First-principles data

When Ba2Cu2Al in Immm is calculated with r2SCAN, the heat of formation is -0.11 eV per atom.
We ran r2SCAN on MnSrSbF in P4/nmm and found that its heat of formation is -2.06 eV per atom.
When Sn2GaMnS5 in Cmc2_1 is calculated with r²SCAN+rVV10, the heat of formation is -0.68 eV per atom.
We ran r2SCAN on dolomite-type MgCdC2O6 in R-3 and found that its heat of formation is -1.87 eV per atom.
When FeCo6Ge in P-6m2 is calculated with r2SCAN, the heat of formation is 0.06 eV per atom.
When BaSrCu2O4 in P4/mmm is calculated with r2SCAN, the heat of formation is -1.87 eV per atom.
We ran r2SCAN on TiPaLi2Se4 in P2/m and found that its heat of formation is -1.49 eV per atom.
When ZrSc2Se4 in C2/m is calculated with r2SCAN, the heat of formation is -1.79 eV per atom.
When MnRb2I2Br4 in I4/mmm is calculated with r²SCAN+U+rVV10, the heat of formation is -1.21 eV per atom.
We ran r2SCAN on osarsite (OsAsS) and found that its heat of formation is -0.44 eV per atom.
When MoSe3SBr in P-1 is calculated with r²SCAN+rVV10, the heat of formation is -0.47 eV per atom.
We ran r2SCAN on ZnPd2Mg in P4/mmm and found that its heat of formation is -0.66 eV per atom.
We ran r2SCAN on Tl(SO4)(OH) in P1 and found that its heat of formation is -1.18 eV per atom.
When Zn2Ir4Ba3 in C2/m is calculated with r2SCAN, the heat of formation is -0.30 eV per atom.
When TaCs3Te4 in I-43m is calculated with r²SCAN+rVV10, the heat of formation is -0.98 eV per atom.
When Ir2MnMg3 in Fd-3m is calculated with r2SCAN, the heat of formation is -0.44 eV per atom.